First-principles data

rock-salt terbium nitride | r2SCAN0 (remark: 4f levels left out) | theoretical Eg^dir 2.05 eV
double perovskite Ba2MgWO6 (Fm-3m), on the r2SCAN structure | HSE06 with spin-orbit coupling | theoretical Eg^dir 4.38 eV